Simulation summary

compound  symmetry  system  functional  remark  result
the reaction Ir(EtCp)(chd)* → Ir(cyclo[C(CHCH3)CHCHCHCH])(chd)* + H* on Ir(111) precovered with 7.4 O per nm²  -  1.61 nm² cell, chd: 1,3-cyclohexadiene  RPBE//rev-vdW-DF2  the barrier may be too high, as the path starts above the reactants' lowest state; any barrier to entering the layer is left out  energy of the transition state relative to the gas-phase reactant 1.86 eV
Ga-Zn-O in the amorphous phase (Ga:Zn at. ratio 1:5)  -  O atom (bonded to 4 Zn at 1.93 to 2.05 Å) (the higher in coupling of 2 such), sample 2, generated by quenching, no defect introduced  LAK on r²SCAN geometries  such values missed their lab check; a learned potential made the glass  quadrupole coupling C_Q of ¹⁷O 1.50 MHz
Pt(MeCp)Me3 adsorbed on 4H-SiC(0001), with one OH on each top Si atom  -  adsorbed as the whole molecule, 1.02 per square nanometre  RPBE-D3//r²SCAN+rVV10  not checked against measurements; an idealized termination  adsorption energy (negative if bound) -0.61 eV
Σ29 (520)[001] symmetric tilt grain boundary in bcc W  -  -  r2SCAN  -  shortest W-W distance 2.51 Å
bare Cu(111)  -  ordered monolayer of the carboxylic acid C11H5F17O2 (R-COOH → RCOO* + ½ H2, R = 1H,1H,2H,2H-perfluorodecyl), 3.64 molecules per nm², 2 per cell  rev-vdW-DF2  not checked against measurements  reaction energy per molecule (from the uncoated surface and the gas, negative if favourable) -1.23 eV; reaction energy per area (from the uncoated surface and the gas, negative if favourable) -4.5 eV/nm²; work function of the uncoated surface 5.05 eV
non-crystalline InGaZnO<sub>4</sub>  -  O atom (bonded to 1 In, 1 Ga and 1 Zn; to 1 In, 1 Ga and 2 Zn without the defect; 2.05 Å from the defect) at an O vacancy (charge 0; the missing O was bonded to 2 In, 1 Ga and 1 Zn; nearest metals In at 1.9 Å, Zn at 2.0 Å, Ga at 2.0 Å, In at 2.1 Å and Zn at 3.3 Å)  LAK on r²SCAN geometries  such values missed their lab check; a learned potential made the glass  quadrupole coupling C_Q of ¹⁷O 4.72 MHz
gaseous MoCl4(PMe3)⁺  -  doublet, cation of: tetrachloro(trimethylphosphine)molybdenum  ωB97X-D3(BJ)  -  Hirshfeld charge on the Mo atom 0.63 e; least positive Hirshfeld charge on one Cl atom -0.08 e; most positive Hirshfeld charge on one Cl atom 0.03 e; Hirshfeld charge on the trimethylphosphine ligand 0.57 e; Hirshfeld spin population on the Mo atom 0.80; lowest Hirshfeld spin population on one Cl atom 0.00
zinc-blende SiGe  F-43m  Mg migration by the interstitial mechanism, an ordered alloy, path: the lowest for long-range travel, charge +2  PBEsol  not checked against measurements  migration barrier 0.89 eV; migration volume (positive if pressure raises the barrier) 4.9 Å³; slope of the migration barrier with tensile biaxial strain in the (001) plane -31 meV/%; slope of the migration barrier with tensile strain under uniaxial stress along [110] (minimum over orientations) -35 meV/%; slope of the migration barrier with tensile strain under uniaxial stress along [110] (maximum over orientations) 6 meV/%
NH(ads) layer on hex-MoSi<sub>2</sub>(10-11) (Si-term.)  -  in-plane cell area 1.07 nm²  rev-vdW-DF2  the surface itself rearranges; lies above a mixture of thinner and denser layers in rev-vdW-DF2  work function (14.1 per nm²) 3.29 eV; mean Bader charge per adsorbate (14.1 per nm²) -1.45 e
amorphous Ga-Zn oxide (Ga:Zn = 5:1)  -  Ga atom (neighbours O at 1.80, 1.84, 1.85 and 1.88 Å; nearest metal Ga at 3.09 Å; 4.49 Å from the defect) at an O vacancy holding one H (charge 0; as H on metal; the missing O was bonded to 3 Ga; nearest metals Ga at 1.7 Å, Ga at 1.9 Å, Ga at 2.1 Å, Ga at 3.4 Å and Ga at 3.5 Å)  r2SCAN  a learned potential made the glass; it may ionize in a larger cell; this form is never the stable one in HSE06  net s spin on the atom (in its PAW sphere) 0.011 electrons; net p spin on the atom (in its PAW sphere) 0.007 electrons; net d spin on the atom (in its PAW sphere) 0.001 electrons
CdHfO<sub>3</sub> in its perovskite form  -  R3c, cell relaxed at zero pressure, pseudocubic frame with a ≤ b ≤ c  PBEsol  the same calculation in PBEsol on the r2SCAN+rVV10 structure missed its lab check  optical permittivity along a 5.02; optical permittivity along b 5.02; optical permittivity along c 5.02
Si(100)-(2×1), with one H on each dimer atom  -  etch step (*Si)2(*SiH)Si(OCH3) + HF(g) → (*Si)2SiF(OCH3) + *SiH2 (HF breaking the Si-Si dimer bond), 1.18 nm² cell  transition-state theory on HSE06-D3(BJ)//r²SCAN+rVV10 with a ωB97M-V cluster correction  r2SCAN+rVV10 missed its lab check on barriers  log10 of the rate of crossing the barrier in s⁻¹ (from the gas at 1 Torr, per free site, 25 °C) -18.3; log10 of the rate of crossing the barrier in s⁻¹ (from the gas at 1 Torr, per free site, 250 °C) -9.1; log10 of the rate of crossing the barrier in s⁻¹ (from the gas at 1 Torr, per free site, 600 °C) -4.1; log10 of the rate constant of crossing the barrier in s⁻¹ (from the adsorbed state, 25 °C) -15.1; log10 of the rate constant of crossing the barrier in s⁻¹ (from the adsorbed state, 250 °C) -3.2; log10 of the rate constant of crossing the barrier in s⁻¹ (from the adsorbed state, 600 °C) 3.2
amorphous HfO<sub>2</sub> on an amorphous SiO<sub>2</sub> substrate  -  O atom (bonded to 3 Hf at 2.02 to 2.11 Å; 2.0 Å from the defect's centre; 3.4 Å into the amorphous HfO2 from the interface) at an O vacancy (charge +1; spin moment 1 μB; 2.7 Å into the amorphous HfO2 from the interface) in a stack  PBEsol ΔSCF on HSE06 geometries  atoms' shifts narrowly missed their lab check; one small model of the interface; includes a wider rearrangement of the stack  initial-state part of the O 1s shift (relative to the mean line inside the amorphous HfO2 without the defect) 0.57 eV; final-state (screening) part of the O 1s shift (relative to the mean line inside the amorphous HfO2 without the defect) -0.06 eV
the gas-phase ion-pair formation e⁻ + CHF2CF2CH2F → CHF2CF2CH2⁺ (rearranged) + F⁻ + e⁻  -  parent molecule: 1,1,2,2,3-pentafluoropropane  ωB97M-V//ωB97X-D3(BJ)  not checked against measurements  thermochemical threshold energy at 0 K 9.21 eV
gaseous W(C3H5N)(MeCN)Cl4 (C3H5N has SMILES C=CC[N-2])  -  from the crystal with space group P21, 2 formula units per primitive cell, an ordered model of a disordered crystal  r²SCAN on an unrelaxed geometry taken from a crystal  -  energy of the S = 1 state relative to the S = 0 state 227 kJ/mol
β-Si<sub>3</sub>N<sub>4</sub>(0001) with surface group densities of 6.0 nm⁻² (OH) and 6.0 nm⁻² (NH)  -  dicarbonyl(methylcyclopentadienyl)(nitrosyl)molybdenum adsorbed, A = 1.50 nm² per cell  transition-state theory on rev-vdW-DF2//r²SCAN+rVV10  not checked against measurements; the slab has a lower form  Arrhenius activation energy of molecular desorption (250 °C) 0.53 eV; log10 of the rate constant of molecular desorption in s⁻¹ (150 °C) 11.4; log10 of the rate constant of molecular desorption in s⁻¹ (250 °C) 12.7
gas-phase reaction Bi(NH2)3 → Bi(NH2)2 + NH2  -  -  a collision-limit estimate on r²SCAN-D4//PBE0-D3(BJ)  not checked against measurements  log10 of an upper bound on the high-pressure rate constant in s⁻¹ (200 °C) -7.0; log10 of an upper bound on the high-pressure rate constant in s⁻¹ (300 °C) -2.5; log10 of an upper bound on the high-pressure rate constant in s⁻¹ (400 °C) 0.5
alpha-quartz SiO<sub>2</sub>  P3<sub>2</sub>21  B atom occupying a Si lattice site (B<sub>Si</sub>), overall spin moment 1 μB when the defect charge is 0, 0 μB when it is -1  HISS  such values missed their lab check  relaxation energy (charge 0, from the geometry of charge -1) 1.60 eV; relaxation energy (charge -1, from the geometry of charge 0) 2.72 eV
near-interfacial As DB site (backed by one In and two Ga) with fluorine added to it in the Al<sub>2</sub>O<sub>3</sub>/In<sub>0.5</sub>Ga<sub>0.5</sub>As(110) heterostructure  -  1.0 Å into the In<sub>0.5</sub>Ga<sub>0.5</sub>As from interface 2, lower (110) face of In<sub>0.5</sub>Ga<sub>0.5</sub>As against Al<sub>2</sub>O<sub>3</sub>  HSE06  one site in one model; the passivant also bonds to other atoms  net spin moment (charge state 0) 0.00 μB; length of the F atom's shortest bond, to As (charge state 0) 1.889 Å; intrinsic atomic orbital (IAO) charge of the F atom (charge state 0) -0.44 e
MoO2Cl2 adsorbed on bare Ni(111)  -  coverage 1.20 per nm², intact  vdW-DF2  at best metastable, as a reacted form is lower in r2SCAN+rVV10  shortest bond from adsorbate Mo to surface Ni 2.48 Å
F at a subsurface interstitial site of Si-terminated CoSi<sub>2</sub>(111)  -  2.0 F atoms/nm², lowest-energy site within 2.58 Å below the surface  rev-vdW-DF2  this method missed its lab check on pure metals; the thin clean slab is slightly more stable with its upper planes slid  absorption energy (F taken from gaseous HF minus ½ H2, negative if exothermic) 2.39 eV; energy relative to F on the surface 3.55 eV
dissociation of Al(CH<sub>3</sub>CH(CH<sub>2</sub>)CH<sub>3</sub>)2Br* into Al(CH<sub>3</sub>CH(CH<sub>2</sub>)CH<sub>3</sub>)Br* and CH<sub>3</sub>CH(CH<sub>2</sub>)CH<sub>3</sub>* on Al-terminated γ-TiAl(110)  -  -  r²SCAN+rVV10//rev-vdW-DF2  the same calculation in rev-vdW-DF2 missed its lab check; the slab's lower magnetic state isn't used  activation barrier from the adsorbed reactant 0.11 eV; energy of the transition state relative to the gas-phase reactant -1.57 eV
an O vacancy near the interface of amorphous ZrO2 on amorphous Al2O3  -  0.1 Å into the amorphous Al2O3 from interface 1, total charge 0, reaction: the O vacancy + H2 → 2 H on its cations  r2SCAN  one path at one site in one model; the H2 is bound to the site; a doubtful saddle; no saddle lies above both ends; not checked against measurements  reverse barrier 1.38 eV
aqueous half-reaction [VO(OH)(H2O)4]²⁺ + H⁺ + e⁻ ⇌ [VO(H2O)5]²⁺  -  -  ωB97M-V/C-PCM//B3LYP-D4 with no outer waters  the same calculation in ωB97M-V/SMD missed its lab check  standard reduction potential vs SHE 1.93 V
a-In–Ga–Zn–O with cation ratio In:Ga:Zn = 2:1:1  -  Ga atom (bonded to 4 O; 3.17 Å from the defect) at interstitial H (charge -1; as H on metal; nearest metals Ga at 1.8 Å, In at 2.0 Å, Zn at 2.5 Å, In at 3.1 Å and Ga at 3.2 Å)  LAK on r²SCAN geometries  such values missed their lab check; a learned potential made the glass; usually not the lowest form at this charge  quadrupole coupling C_Q of ⁷¹Ga 19.7 MHz
a regular Ga-O bond near the interface of Al2O3 on GaN(0001)  -  0.1 Å into the amorphous Al2O3 from interface 1, the Ga face, (0001), of GaN against Al2O3, total charge 0, reaction: Ga-O + H2 → Ga-H + H-O  HISS  one path at one site in one model; not checked against measurements  energy of the initial state relative to the neutral site alone and H2 in the gas 0.86 eV; energy of the transition state relative to the neutral site alone and H2 in the gas 1.77 eV; energy of the final state relative to the neutral site alone and H2 in the gas 1.34 eV
wz-AlN:Mg,Zr with 8.33% Mg and 8.33% Zr as percentages of all cation sites  -  (0001) film, 0% biaxial strain, one Al<sub>40</sub>Mg<sub>4</sub>Zr<sub>4</sub>N<sub>48</sub> SQS, single-domain  r²SCAN+rVV10  this method missed its lab check  piezoelectric constant d33,f of a clamped film (along its normal) 6.31 pm/V
H at the Σ19 (116)[1-10] symmetric tilt grain boundary in bcc Mo  -  interstitial, 3.27 solute atoms per nm²  r2SCAN  -  shortest H-Mo distance 1.96 Å; Bader charge of the H solute -0.54 e; expansion normal to the boundary, relative to the clean one 0.09 Å
reaction Rh(acac)(cod)* → Rh(cyclo[CH2CH2CHCHCH2CHCHCH])(acac)* + H* on Rh(111) precovered with 3.8 NH per nm²  -  1.57 nm² cell, acac: acetylacetonate, cod: 1,5-cyclooctadiene  harmonic transition-state theory on r²SCAN+rVV10//rev-vdW-DF2  the same calculation in rev-vdW-DF2 missed its lab check on clean surfaces' barriers; the slab's lower magnetic state isn't used; may be too fast, as any rise to the separated fragments isn't counted  log10 of the forward rate constant in s⁻¹ (200 °C) 5.5; log10 of the forward rate constant in s⁻¹ (300 °C) 6.8; log10 of the forward rate constant in s⁻¹ (400 °C) 7.7
gaseous MgCl(OtBu)⁻  -  doublet, anion of: (tert-butoxo)chloromagnesium  ωB97X-D3(BJ)  -  zero-point energy 3.434 eV
monoclinic HfO2  P21/c  W on Hf's site, charge +2, no free-carrier scattering, 1e20 defects/cm³, 300 K, relaxation-time approximation  PBEsol (partly with r²SCAN force constants) + T-matrix and Boltzmann transport  the same calculation in r2SCAN missed its lab check on dopants that give free carriers; the defect's scattering is probably a little low; the change in the bonds probably reaches beyond the atoms calculated; the host's anharmonic force constants fit less well than usual  phonon frequency (below which 50% of the heat is carried) 2.2 THz; phonon mean free path (below which 50% of the heat is carried) 43 nm
gas-phase reaction GaMe2(OSiH3) → GaMe2 + OSiH3  -  -  a collision-limit estimate on ωB97M(2)//PBE0-D3(BJ)  not checked against measurements  log10 of an upper bound on the high-pressure rate constant in s⁻¹ (200 °C) -35.3; log10 of an upper bound on the high-pressure rate constant in s⁻¹ (300 °C) -25.9; log10 of an upper bound on the high-pressure rate constant in s⁻¹ (400 °C) -19.3